## sapphire (aluminium oxide), native Al interstitial (Al_{i}), spin-polarized, total moment 0 μB at charge state +1 and 1 μB at charge state 0, not the lowest-energy structure but a metastable one at charge state +1
DFT-r2SCAN results
remark: a lower electronic state was found; such energies were too low in their lab check
vertical photoionization energy (electron release from charge 0): 3.18 eV
vertical emission energy if radiative (hole capture at charge 0): 3.97 eV

## 4H-silicon carbide, defect pair of substitutional Mg on the Si site and a vacancy on the C sublattice (MgSi–VC), 4H structure, net charge 0, Cs-symmetric geometry
PBEsol at r2SCAN's lattice results
mean distance from Mg to 3 C neighbours (for the defect's Mg): 2.090 Å

## cubic calcium fluoride, defect pair of substitutional O on the F site and a native F interstitial (O_{F}–F_{i}), charge 0, atom: F with 1 O at 1.48 Å and 3 Ca at 2.46 to 2.47 Å, part of the defect
r2SCAN ΔSCF results
remark: such values missed their lab check, which had only other elements; the ground state's spin is unsure
initial-state part of the F 1s shift (relative to the perfect crystal): 3.33 eV

## amorphous La2Si2O7 network, reaction La-O + NH3 → La-NH2 + H-O of one molecule with one La-O bond, for the bond with the lowest-lying transition state identified
r2SCAN+rVV10 results
remark: barely checked against measurements; a learned potential made the glass; probably about 0.2 eV too low, to judge by coupled cluster on molecules; the search is unsure in glasses with a metal; the attacked bond doesn't fully break
activation barrier (from the molecule's lowest state beside the bond): 1.05 eV

## short-circuited TaC(111)/Pca2_1-Hf0.5Zr0.5O2(001)/TaC(111) heterostructure with each electrode terminated by its Ta plane, 8 cation planes thick, ordered alloy, rock-salt TaC strained to fit the film, abrupt single-domain model, polarization counted from cubic fluorite, polarized from bottom to top, with one O moved from the film's outermost layer into the electrode at the top interface, one per 79 Å², neutral cell, planes counted from the interface that the polarization points away from
r2SCAN+rVV10 results
remark: not checked against measurements; an electrode reconstructed; the defect may be spread over several sites
mean cation Bader charge in cation plane 1: 2.33 e
mean cation Bader charge in cation plane 2: 2.66 e
mean cation Bader charge in cation plane 3: 2.67 e
mean cation Bader charge in cation plane 4: 2.67 e
mean cation Bader charge in cation plane 5: 2.67 e
mean cation Bader charge in cation plane 6: 2.67 e

## low quartz (silicon dioxide), defect pair of substitutional F on the O site and H in an interstitial position (F_{O}–H_{i}), spin-polarized, total moment 0 μB at charge state +2 and 1 μB at charge state +1, not the lowest-energy structure but a metastable one at charge state +1
DFT-r2SCAN results
remark: one charge is never the lowest (negative U); the pair isn't bound at some charges; from an extrapolated curve; such values missed their lab check
relaxation energy (charge +1, from the geometry of charge +2): 3.15 eV

## amorphous indium zinc oxide with an atomic In:Zn ratio of 2:1, O atom (bonded to 1 In and 3 Zn; 3.13 Å from the defect) at interstitial H (charge -1; as H on metal; nearest metals Zn at 1.8 Å, In at 1.9 Å, Zn at 2.3 Å, Zn at 2.9 Å and In at 3.5 Å)
DFT-r2SCAN results
remark: not checked against measurements; a learned potential made the glass; usually not the lowest form at this charge; without the cell's charged background, about 0.2 eV higher per unit of positive charge; with the core hole its sign may differ
initial-state O 1s binding-energy shift (relative to its element's mean in the defect-free film): 0.11 eV
initial-state O 1s binding-energy shift (relative to the same atom without the defect): -0.01 eV

## Ge(100)-(2×1):H with one H per dimer atom, etch step (*Ge)2(*GeH)Ge• + CHF3(g) → (*Ge)2(*GeH)GeF + CHF2(g) (the dangling bond taking F from CHF3), in-plane cell area of 1.28 nm²
HSE06-D3(BJ)//r2SCAN+rVV10 results
remark: its k-points omit Γ, so the gap may be too wide
lowest unoccupied level of the slab (after the step, with any gaseous product gone, relative to vacuum): -3.67 eV

## amorphous mixed oxide of indium, gallium and zinc in the atomic proportions 5:1:6, O atom (bonded to 2 In and 2 Zn; 2.94 Å from the defect) at an O vacancy with one H 2.5 Å away (charge -1; as H on metal; the missing O was bonded to 3 In; the metals nearest to the vacant site are In at 1.9 Å, In at 2.2 Å, In at 2.4 Å, In at 2.5 Å and Ga at 3.6 Å)
DFT-r2SCAN results
remark: such values missed their lab check; a learned potential made the glass; it may ionize in a larger cell; metals trap two of the electrons, and in HSE06 such forms are almost never as stable as charge +1; includes a lasting rearrangement of the glass
quadrupole coupling C_Q of ¹⁷O: -1.30 MHz
field-gradient asymmetry η: 0.38

## the reaction CHC* → CH* + C* on Rh(100)
rev-vdW-DF2 results
C-C distance in the transition state (breaking bond): 1.92 Å
magnitude of the transition state's imaginary frequency (rigid slab): 327 cm-1
net Bader charge on the adsorbate in the transition state: -0.63 e
zero-point correction to the forward barrier: -0.05 eV

## Ca at the coincidence boundary between Mo (001) and TiN (001), on the most strongly compressed Mo site, 0.79 nm²/solute, 8:9 matched surface cells, rotated 45°, TiN strained by -0.7%/-0.7%
DFT-r2SCAN results
remark: not checked against measurements; an idealized interface, with no sites tried inside the TiN
segregation energy from a substitutional site in bulk Mo (negative if bound): -0.74 eV

## monoclinic gallia, C in an interstitial position (C_{i}), defect charge +4, concentration 1e20 cm⁻³, carrier-phonon scattering not included
PBEsol (partly with r2SCAN force constants) + T-matrix and Boltzmann transport results
remark: the same calculation in r2SCAN missed its lab check on dopants that give free carriers; the defect's scattering is probably a little low; rough, as a distortion around the defect is nearly unstable
mean phonon-defect scattering rate (1.5 THz): 110 ns⁻¹
mean phonon-defect scattering rate (2 THz): 160 ns⁻¹
mean phonon-defect scattering rate (3 THz): 220 ns⁻¹
mean phonon-defect scattering rate (4 THz): 190 ns⁻¹
mean phonon-defect scattering rate (6 THz): 220 ns⁻¹